At the HSE06 (relaxed in HSE06) level, Cl_O in amorphous Ga-Zn oxide (Ga:Zn = 1:1) (at an O site originally bonded to Ga at 1.86 Å, Ga at 1.87 Å, Zn at 1.93 Å) (remark: a learned potential made the glass; not checked against measurements; one site in one model) shows a Fermi level, counted upwards from the conduction band minimum, at which the ion takes two electrons and parts into a neutral O vacancy and a distant ion (charge +1) of -0.44 eV.

At the r2SCAN meta-GGA level, a single Cl-for-O substitution in an amorphous InGaZnO4 model obtained by cooling at 3 K ps⁻¹ (at an O site originally bonded to Zn at 1.99 Å, In at 2.03 Å, In at 2.05 Å) (remark: a learned potential made the glass; not checked against measurements; one site in one model; may include the glass's own relaxation) shows a Fermi level, counted upwards from the conduction band minimum, at which the ion takes two electrons and parts into a neutral O vacancy and a distant ion (charge +1) of 0.45 eV.